Computed values

SevenNet-0 (machine-learned potential) predicts that In4AsPSb2 (Pc) (2 + 2 superlattice) has a Debye temperature Θ_D from the average sound velocity of 160.0 K.
SevenNet-l3i5 (machine-learned potential) gives monoclinic FeRuSiP (Pm) (periodic 1/1 multilayer) a Debye temperature Θ_D from the average sound velocity of 496.3 K.
GFN1-xTB (tight binding) predicts that tetragonal Al₄P₂AsSb (I-4) has a Debye temperature Θ_D from the average sound velocity of 358.6 K.
PET-OMat-S (machine-learned potential) predicts that CoPt2Ni (Pmmm) has a Debye temperature Θ_D from the average sound velocity of 341.6 K.
MACE-MPA-0 (machine-learned potential) gives trigonal Cu₂ScGaO₄ (P-3m1) (periodic 1/1 multilayer) a Debye temperature Θ_D from the average sound velocity of 431.0 K.
SevenNet-0 (machine-learned potential) predicts that trigonal Al₂AsP (P3m1) (periodic 3/3 multilayer) has a Debye temperature Θ_D from the average sound velocity of 407.2 K.
DFT-PBE gives CuAu-ordered InGaSb₂ (periodic 1/1 multilayer) (remark: doubtful) a Debye temperature Θ_D from the average sound velocity of 202.2 K.
MACE-MPA-0 (machine-learned potential) gives orthorhombic CrMoNi₆ (Pmm2) (periodic 1/1 multilayer) a Debye temperature Θ_D from the average sound velocity of 477.1 K.
PET-MAD-S 1.6 (machine-learned potential) gives tetragonal Al₂SbAs (P-4m2) (periodic 1/1 multilayer) a Debye temperature Θ_D from the average sound velocity of 322.6 K.
DFT-PBE predicts that tetragonal Ga₂SbAs (P-4m2) (periodic 2/2 multilayer) (remark: doubtful: the k-mesh, or the interpolation on it, may be too coarse) has a Debye temperature Θ_D from the average sound velocity of 263.5 K.
EAM (force field) gives monoclinic Co₂PtCu (P2/m) a Debye temperature Θ_D from the average sound velocity of 296.8 K.
PET-OMat-S (machine-learned potential) predicts that orthorhombic TaNbC₂ (Pmma) has a Debye temperature Θ_D from the average sound velocity of 517.1 K.
MACE-MPA-0 (machine-learned potential) predicts that orthorhombic AgAuPdSn (Pmn2₁) has a Debye temperature Θ_D from the average sound velocity of 154.4 K.
PET-MAD-S 1.6 (machine-learned potential) gives orthorhombic AlInGaP₂As (Pmm2) (periodic 1/1 multilayer) a Debye temperature Θ_D from the average sound velocity of 354.5 K.
PET-OMat-S (machine-learned potential) gives Mo6SiGe (Pm-3) (1 + 1 superlattice) a Debye temperature Θ_D from the average sound velocity of 475.8 K.
MACE-MPA-0 (machine-learned potential) predicts that Pb2Si2CGe3 (Pmm2) has a Debye temperature Θ_D from the average sound velocity of 137.8 K.
PET-OMAD-S (machine-learned potential) gives Au3CuSn2Sb2 (P2/m) (1 + 1 superlattice) a Debye temperature Θ_D from the average sound velocity of 175.6 K.
MACE-MPA-0 (machine-learned potential) predicts that tetragonal Mn₆ZnHgCN (P4mm) (periodic 1/1 multilayer) has a Debye temperature Θ_D from the average sound velocity of 430.5 K.
PET-OMat-S (machine-learned potential) predicts that trigonal Y₂Au₂SnGe (P3m1) (periodic 1/1 multilayer) has a Debye temperature Θ_D from the average sound velocity of 246.8 K.
PET-OMat-S (machine-learned potential) gives monoclinic Ga₄PAsBiSb (Cm) (periodic 1/1 multilayer) a Debye temperature Θ_D from the average sound velocity of 250.5 K.
MACE-MPA-0+D3(BJ) (machine-learned potential) gives tetragonal BaSrZrSnO₆ (P4mm) (periodic 1/1 multilayer) a Debye temperature Θ_D from the average sound velocity of 506.0 K.
MACE-MPA-0 (machine-learned potential) predicts that Ag2AlInTe4 (I-4) (1 + 1 superlattice) has a Debye temperature Θ_D from the average sound velocity of 160.0 K.
PBE+D3(BJ) gives tetragonal SrCaH₄ (P4/nmm) (periodic 2/2 multilayer) a Debye temperature Θ_D from the average sound velocity of 455.4 K.
Stillinger-Weber (force field) gives Cd3ZnS2Te2 (Pm) a Debye temperature Θ_D from the average sound velocity of 255.7 K.